Computed values

A Ru atom (bonded to 6 C, and to 4 Co of the surface) of intact adsorbed RuCp2 on bare Co(0001) (coverage 1.19 per nm²) was studied in RPBE ΔSCF on r²SCAN+rVV10 geometries (remark: its lab check passed, but had no case like this; partly dissociated, with a bond stretched by over 18%; its calibration, in a metal, may not carry over; at best metastable, as a reacted form is lower; about the mean of a spin-split line; less sure for a transition metal in a compound), where its core-level Ru 3d5/2 binding energy (from the Fermi level, calibrated to one measured line) equals 279.66 eV.
the reaction MoO2I2* + H* → MoO2I* + HI* on the Mo(111) surface was studied in RPBE//rev-vdW-DF2 (remark: a bond is so stretched that an adsorbate may be little more than its pieces; no saddle, and the path may rise further; the top lies below the separated reactants or products), where its energy of the proposed path's top above the separately adsorbed reactants equals 2.19 eV.
Within rev-vdW-DF2, an ordered monolayer of the phosphonic acid C11H26NO3P (R-PO(OH)2 → RPO3H* + ½ H2, R = 11-aminoundecyl) on clean tungsten (110) surface (molecular coverage 3.54 nm⁻², 1 per periodic cell) (remark: this kind of calculation missed its lab check; such changes were mostly too negative) is found to have a change in work function on coating of -2.66 eV.
Within hybrid DFT (HSE06), oxygen vacancy near the HfSiO4/Si(001) interface (2.9 Å into the amorphous HfSiO4 from interface 2, the lower (001) face of Si against HfSiO4, at a site bonded to 3 Hf, Fermi level at the VBM of Si, against O2 molecules) (remark: one site in one model; includes a wider rearrangement of the stack; not converged with the cell's size; not checked against measurements) is found to have a formation energy (charge 0) of 4.82 eV.
Within harmonic transition-state theory on optB88-vdW//rev-vdW-DF2, SiFN(CH3)2* dissociation to SiN(CH3)2* and F* on Mo/Si-terminated t-MoSi2(110) (remark: the same calculation in rev-vdW-DF2 missed its lab check on barriers) is found to have a log10 of the forward rate constant in s⁻¹ (200 °C) of 4.5, a log10 of the forward rate constant in s⁻¹ (300 °C) of 5.9, a log10 of the forward rate constant in s⁻¹ (400 °C) of 6.9 and a log10 of the backward rate constant in s⁻¹ (300 °C, per site at unit coverages) of 10.1.
A C atom (bonded to H and 2 C; one of 5 alike) of intact adsorbed aniline on hydroxylated monoclinic HfO2(-111), with 2.3 terminal OH and 2.3 bridging OH per nm² (coverage 0.76 per nm²) was studied in r²SCAN ΔSCF on r²SCAN+rVV10 geometries (remark: not checked against measurements), where its core-level C 1s binding-energy shift (relative to C bonded to H and 2 C in gaseous aniline, a mean over 5 such atoms) equals -0.05 eV, its initial-state part of the C 1s shift (relative to C bonded to H and 2 C in gaseous aniline, a mean over 5 such atoms) equals 0.99 eV and its final-state (screening) part of the C 1s shift (relative to C bonded to H and 2 C in gaseous aniline, a mean over 5 such atoms) equals -1.04 eV.
A Ga atom (neighbours O at 1.86, 1.87, 1.99 and 2.04 Å; H at 1.67 Å; nearest metal Zn at 2.85 Å; 1.67 Å from the defect) at interstitial H (charge -1; as H on metal; nearest metals Ga at 1.7 Å, Zn at 1.7 Å, Ga at 2.4 Å, In at 2.9 Å and In at 2.9 Å) in amorphous phase of In-Ga-Zn-O with 3:2:1 cation stoichiometry was studied in HSE06 ΔSCF on r²SCAN geometries (remark: not checked against measurements; a learned potential made the glass; usually not the lowest form at this charge; without the cell's charged background, about 0.2 eV higher per unit of positive charge), where its core-level Ga 2p binding-energy shift (relative to its element's mean in the defect-free film) equals -0.32 eV.
Within RPBE at r²SCAN's lattice, Mg incorporated on the Al sublattice in α-aluminum oxide (q = -1, point group C3) is found to have a mean distance from Mg to 3 O neighbours (for the defect's Mg) of 1.940 Å.
Within LAK on r²SCAN geometries, a Ga atom (bonded to 4 O; 3.77 Å from the defect) at an O vacancy with one H 3.4 Å away (charge +1; as H on metal; the missing O was bonded to 2 Ga and 1 Zn; the metals nearest to the vacant site are Ga at 1.7 Å, Ga at 2.0 Å, Zn at 2.1 Å, Ga at 3.3 Å and Zn at 3.4 Å) in amorphous oxide of Ga and Zn in the atomic ratio 2:1 (remark: such values missed their lab check; a learned potential made the glass; the sign means little, as η is near 1) is found to have a quadrupole coupling C_Q of ⁷¹Ga of -21.5 MHz.
Within DFT (r2SCAN), an interstitial S atom in titanium monocarbide in Fm-3m (ground-state site, S displaces host C from its site, 6-fold Ti coordination, ejected C off the lattice) (remark: rough, from a coarse k-mesh) is found to have a relaxation volume of 16.0 Å³.
Within HSE06 ΔSCF on r²SCAN geometries, Ge incorporated on the Zn sublattice in zinc-blende ZnSe (charge 0, atom: Zn with 4 Se at 2.44 to 2.45 Å, 4.1 Å from the defect) (remark: such values missed their lab check, which had only other elements) is found to have a core-level Zn 2p binding-energy shift (relative to the perfect crystal) of -0.02 eV.
the reactant complex of the gas-phase ligand exchange MoH3Cl + AlH3 → MoH4 + AlH2Cl (triplet) was studied in ωB97X-D3(BJ), where its Mo-Cl distance (bond that the reaction breaks) equals 2.28 Å, its Mo-Cl Mayer bond order (bond that the reaction breaks) equals 1.00, its Al-H distance (bond that the reaction breaks) equals 1.75 Å, its Al-H Mayer bond order (bond that the reaction breaks) equals 0.43, its Mo-H distance (bond that the reaction forms) equals 1.80 Å and its Mo-H Mayer bond order (bond that the reaction forms) equals 0.52.
formerly bare ZrN(100) after exchanging 1.2 N per nm² for Cl at 3 Cl per N (0.84 nm^2 surface supercell) was studied in r²SCAN+rVV10 (remark: from a provisional projection), where its mean ICOHP of the intact back bonds to N before the modification (surface Zr bonded to 1 Cl of the added atoms) equals -3.70 eV and its mean ICOHP of the intact back bonds to N after the modification (surface Zr bonded to 1 Cl of the added atoms) equals -3.62 eV.
a short-circuited Ni(001)/wurtzite AlN(0001)/Ni(001) capacitor (8 cation planes thick, fcc Ni strained to fit the film, abrupt single-domain model, at the interface that the polarization points away from) was studied in r²SCAN+rVV10 (remark: not checked against measurements; the electrode is strained by up to 5.8%), where its areal density of contacts from the film's N to the electrode's Ni equals 18.0 per nm², its shortest length of contacts from the film's N to the electrode's Ni equals 1.93 Å, its mean length of contacts from the film's N to the electrode's Ni equals 2.10 Å, its areal density of contacts from the film's Al to the electrode's Ni equals 18.0 per nm², its shortest length of contacts from the film's Al to the electrode's Ni equals 2.57 Å and its mean length of contacts from the film's Al to the electrode's Ni equals 2.68 Å.
Within DFT (r2SCAN), B incorporated on the Ga sublattice in α-gallium(III) nitride (charge +1, C3v symmetry, local vibrational mode: the highest of 6, 2-fold degenerate) is found to have a harmonic wavenumber of 912 cm-1, a harmonic wavenumber (from the fewer displacements used to compare functionals) of 919 cm-1 and a harmonic wavenumber (¹⁰B in place of ¹¹B at the defect's B) of 942 cm-1.
the reaction Al(acac)* → Al* + acac* on Al/Cu-terminated η2-CuAl(001) (axes b < c < a) (acac: acetylacetonate) was studied in rev-vdW-DF2 (remark: this method missed its lab check; DFT didn't follow the whole path), where its activation barrier from the adsorbed reactant equals 1.23 eV.